DFT results

compound  space group  functional  remark  mixing energy relative to RbNaTiO3 and RbAgTiO3 in the C2/c structure [meV/atom]
monoclinic Ti2AgNaRb2O6  C2  HSE03  doubtful: it includes the strain energy of another functional's geometry  0.175